Calculated properties

formula	space group	case	method	remark	result
ZnC6H2O4N2·2H2O	P-1	Zn vacancy	r2SCAN+rVV10 with HSE06 band edges	further charges may be stable	(2+/2−) level relative to the valence band maximum 2.00 eV; (2+/2−) level's depth below the conduction band minimum 1.60 eV
zinc-blende AsB	-	Mn_i migration, net charge 0, unpaired electrons: 3	r2SCAN	-	3D migration barrier 1.84 eV
monoclinic Ca2O4Ru	P21/c	dilute Si impurity	r2SCAN	it replaces Ru	ΔH_soln (at solute saturation) 1.53 eV; relaxation volume ΔV_rel -11.5 Å³ per solute atom
monoclinic GdO24Y15	C2	(110)-oriented surface, Y3O6 termination above Y, from the bulk band edges	r2SCAN	-	EA 0.52 eV
tetragonal CuGe2O7Sr2	P-421m	(110)-oriented surface, GeO termination above 2 O, from the bulk band edges	HSE06	-	IP 6.86 eV
Ni0.25Fe0.75Ta2O6	P42/mnm	random solid solution	HSE06	-	theoretical band gap 2.56 eV
LaIrPtAl2	P4/nmm	(001) surface, ending in La over Al and, on the other side, ending in Pt over 2 Al	r2SCAN	-	average surface energy of the two slab faces 1.54 J/m2; mean tensile surface stress τ (in-plane average) 0.9 N/m
BaMg2P2	P-3m1	Ho on Ba's site, in the growth that favours it most	r2SCAN+rVV10 with HSE06 band edges	-	defect formation enthalpy with the Fermi energy at midgap 0.38 eV
Tb2SiCl2	P-3m1	S on Cl's site, in the growth that favours it most	r2SCAN+rVV10 with HSE06 band edges	-	formation energy (charge 0, Fermi level at VBM) 1.90 eV; formation energy (charge -1, Fermi level at VBM) 1.93 eV
Mn3Al2Si3	P-1	(10-1) surface, ending in MnAl over Si	r2SCAN	-	on-site magnetic moment μ of the outermost Mn atoms 2.98 μB
rhombohedral ClF6Na3Sn2	R-3c	Na vacancy defect, 12c site (0, 0, 0.18), most favorable growth conditions for this defect	r2SCAN with HSE06 band edges	-	formation energy (charge +1, Fermi level at VBM) -0.22 eV; formation energy (charge 0, Fermi level at VBM) 1.17 eV; formation energy (charge -1, Fermi level at VBM) 2.83 eV
monoclinic S2Si	P21/c	(100)-oriented surface, S termination above S and Si, from the bulk band edges	HSE06	-	EA 3.11 eV
Ca2Ni3CuSi2	P3m1	(10-10) surface, ending in CaNiCu over 2 Si and, on the other side, ending in CaNi2 over 2 Si	r2SCAN	-	average surface energy of the two slab faces 1.74 J/m2; mean tensile surface stress τ (in-plane average) 1.0 N/m
Li2Mn(SO4)2	P21/c	(100) surface, ending in O (out of SO) over S (out of SO) and O, from the bulk band edges	HSE06	-	EA 3.33 eV
TaW	Fd-3m	dilute Mn solute	r2SCAN	it replaces Ta; with a chemical potential of -0.03 eV for the replaced atom	enthalpy of dissolution of the solute from its elemental form 0.49 eV
Nb6MoMn	I4/mmm	(101) surface, ending in half a plane of Mn over Nb	r2SCAN	-	displacement of surface manganese atoms away from the middle of the slab -0.09 angstrom
ZnBeTe2	Pmn21	Te vacancy, site 2a at 0 0.1 0.38, in the growth that favours it most	r2SCAN+rVV10 with HSE06 band edges	further charges may be stable	formation energy (charge +2, Fermi level at VBM) 1.47 eV; formation energy (charge +1, Fermi level at VBM) 2.24 eV; formation energy (charge 0, Fermi level at VBM) 2.15 eV; formation energy (charge -1, Fermi level at VBM) 3.88 eV; formation energy (charge -2, Fermi level at VBM) 5.36 eV
La2Te4O11	C2/c	(101) surface, ending in Te over O, from the bulk band edges	r2SCAN	-	EA 1.93 eV
monoclinic AuF4Li	C2/c	Eu incorporated on the Li sublattice	r2SCAN with HSE06 band edges	-	FWHM at 300 K of the luminescence from electron capture by a centre of charge +2 0.42 eV
YCrS3	Pnma	(100) surface, ending in 2 S over Y, from the bulk band edges	r2SCAN	-	IP 6.10 eV
CrVO4-type O4PTi	Cmcm	(110)-oriented surface, P termination above O	r2SCAN+U	-	bulk CBM minus lowest unoccupied surface-state energy 1.05 eV; mean in-plane tensile surface stress 3.2 N/m
rhombohedral InO3Sc	R-3	neutral Sc vacancy defect, Sc-rich conditions	r2SCAN	-	defect formation enthalpy ΔH_f 14.06 eV
rhombohedral Ga7Se10	R32	N incorporated on the Se sublattice, 18f (0.06, 0.86, 0.13)	r2SCAN+rVV10 with HSE06 band edges	-	FWHM at 300 K of the luminescence from electron capture by a centre of charge 0 0.51 eV
rhombohedral SSb2Te2	R-3m	N incorporated on the S sublattice, defect formation energy minimized over growth conditions	r2SCAN+rVV10 with HSE06 band edges	-	formation energy (charge 0, Fermi level at VBM) 2.79 eV; formation energy (charge -1, Fermi level at VBM) 2.79 eV